transition-state theory on RPBE//r2SCAN+rVV10 predicts that the reaction O-H* + ZnCl2 → O-ZnCl* + HCl (first ligand exchange) on hydroxylated bixbyite In₂O₃(111), OH_br density = 3.4 nm⁻² (br = bridging) (1.78 nm² supercell) (remark: r2SCAN+rVV10 missed its lab check on barriers; the products lie above the transition state) has a log10 of the rate constant of crossing the barrier in s⁻¹ (from the adsorbed state, 100 °C) of -5.2, a log10 of the rate constant of crossing the barrier in s⁻¹ (from the adsorbed state, 200 °C) of -1.2, a log10 of the rate constant of crossing the barrier in s⁻¹ (from the adsorbed state, 300 °C) of 1.5 and a log10 of the rate constant of crossing the barrier in s⁻¹ (from the adsorbed state, 400 °C) of 3.4.
PBEsol at r2SCAN's lattice predicts that interstitial H neighboring the N vacancy in GaN (charge 0, Cs symmetry, local vibrational mode: the highest of 3, an asymmetric Ga-H-Ga stretch) (remark: rough, as the stretch pulls hard on its neighbours) has a harmonic wavenumber of 1735 cm-1.
B2GP-PLYP-D3(BJ)//ωB97X-D3(BJ) gives the reaction SiCl₂(OSiH₃)(g) → SiCl₂(g) + SiH₃O(g) (remark: not checked against measurements) a bond dissociation energy at 0 K of 3.92 eV.
RPBE//rev-vdW-DF2 predicts that *AlH(CH₃)₂Br → *AlH(CH₃)Br + *CH₃ on the Al-terminated (110) facet of Al₃Ti (remark: this method puts whole depositions too far uphill) has a reaction energy (each species adsorbed separately) of -0.30 eV.
r2SCAN+rVV10 predicts that polar orthorhombic (Pca2_1) Hf₀.₅Zr₀.₅O₂, Gd on 3.12% of cation sites, Sc on 3.12% of cation sites, compensating O vacancies on 1.56% of O sites (zero external stress, single Hf₁₅Zr₁₅GdScO₆₃ SQS cell, lowest-lying free (unconstrained) switching path found, 32-f.u. cell) (remark: not checked against measurements) has a switching barrier of 38.0 meV per formula unit.
HSE06 ΔSCF on r2SCAN+rVV10 geometries predicts that a surface O atom (bonded to Si, and to Si of the adsorbate; level with the adsorbate-free surface's top heavy atom) beside the adsorbed product of the step O-SiMe2(NMe2)* + N2H4 → O-SiMe2(NHNH2)* + HNMe2 (earlier: SiMe2(NMe2)2 binds at O-H and loses NMe2 as HNMe2) on α-cristobalite SiO2(101) with 4.9 single silanols per nm² (coverage 0.61 per nm²) (remark: its lab check passed, but had no case like this; the product may have lower forms) has a core-level O 1s binding energy (from the vacuum level of the adsorbate-free surface, calibrated to one measured line) of 537.50 eV and a core-level O 1s binding-energy shift (relative to the substrate's own line) of -0.45 eV.
r2SCAN + a Boltzmann size-effect model gives Nb₂SnC MAX phase (P6₃/mmc) ((112̄0)-oriented single crystal, current direction [11̄00], completely diffuse boundary scattering at the surfaces) (remark: not checked against measurements; its bulk resistivity comes from a calculation that missed its lab check) a square-wire resistivity at 295 K (5 nm wide) of 28.0 μΩ cm, a square-wire resistivity at 295 K (10 nm wide) of 21.2 μΩ cm and a square-wire resistivity at 295 K (20 nm wide) of 17.6 μΩ cm.
r2SCAN ΔSCF on r2SCAN+rVV10 geometries gives a C atom (bonded to 3 H and C; one of 3 alike) of intact adsorbed tBuNH2 on clean NiAl(110) slab (at a coverage of 1.08/nm²) (remark: its lab check passed, but had no case like this; the hole is probably overscreened in this small cell) a core-level C 1s binding energy (from the Fermi level, calibrated to one measured line) of 285.11 eV.
PBE0-D3(BJ)//ωB97X-D3(BJ) gives gas-phase negative ion formation via e⁻ + IrFCl → IrF + Cl⁻ (remark: not checked against measurements; includes a large, rough spin-orbit shift) a thermochemical threshold energy at 0 K of 0.63 eV.
PBE0-D3(BJ)//ωB97X-D3(BJ) gives the gas-phase dissociative ionization e⁻ + MoF4 → MoF3⁺ + F + 2 e⁻ (remark: not checked against measurements) a thermochemical threshold energy at 0 K of 13.97 eV.
HSE06 gives an O vacancy near the interface of La-doped HfO2/SiO2 on Si(001) (0.2 Å into the amorphous HfO2 from interface 2, the first interface of SiO2 with HfO2, total charge +1, reaction: H in the O vacancy → the vacancy + H on a nearby anion) (remark: one path at one site in one model; not checked against measurements) a forward barrier of 1.76 eV, a reverse barrier of 0.13 eV and a reaction energy (final less initial state) of 1.63 eV.
r2SCAN+rVV10 gives a C atom (bonded to 3 H and C; C-C 1.49 Å) of intact adsorbed acetone on pristine (0001) facet of α-phase Al₂O₃ (at a coverage of 0.73/nm²) a bond length C-H of 1.09 Å and a height above the adsorbate-free surface's top heavy atom of 4.5 Å.
r2SCAN predicts that substitutional hydrogen on an oxygen site, H_O, in amorphous indium gallium zinc oxide (In:Ga:Zn = 3:1:1) (+1 charge state, H–In bond lengths 1.85 Å and 2.04 Å, shortest H···O distance 2.68 Å) (remark: a learned potential made the glass; this method's wavenumbers just missed their lab check) has a highest harmonic wavenumber of H of 1471 cm-1 and a Bader charge of H of -0.45 e.
r2SCAN+rVV10 + spin-orbit coupling gives Zr_W–H_ad complex in free-standing monolayer 2H-WSe₂ (remark: a carrier spreads over the cell; the same atoms are lower as another defect; such values missed their lab check) a transition level above valence band (0/-1) of 0.42 eV, a transition level below conduction band (0/-1) of 0.99 eV and a transition level relative to the vacuum level (0/-1) of -4.67 eV.
transition-state theory on rev-vdW-DF2//r2SCAN+rVV10 gives the reaction aniline → NHPh* + H* (by N-H scission, opening one of the surface's Si-N bonds) on β-Si₃N₄(0001) with 6.0 Si-H/nm² and 6.0 NH/nm² (at a gas pressure of 10 Pa, in a 1.50 nm² simulation cell) (remark: this method missed its lab check on sticking probabilities; with estimated vibrations) a log10 of the rate constant of the reaction from the adsorbed state in s⁻¹ (250 °C) of -5.9.
transition-state theory on rev-vdW-DF2//r2SCAN+rVV10 predicts that the reaction MoCl5 → MoCl4* + Cl* at a full inhibitor layer of trichloro(propyl)silane (bound by Si(nPr)Cl3 → SiC3H7* + 3 Cl*; 1.3 per nm²), less one molecule per cell, on bare W(110) surface (at a gas pressure of 10 Pa, in a 1.48 nm² simulation cell) (remark: not checked against measurements; its electronic state is in doubt; other bonds change too; the inhibitors move aside, over an unknown barrier; the product can fall back, so it assumes a further step that takes 1 s; with estimated vibrations) has a log10 of the net rate per site in s⁻¹, ignoring competing reactions (250 °C) of 4.1, a log10 of the net rate per site in s⁻¹, ignoring competing reactions (400 °C) of 4.0 and a log10 of the net rate per site in s⁻¹, ignoring competing reactions (550 °C) of 3.8.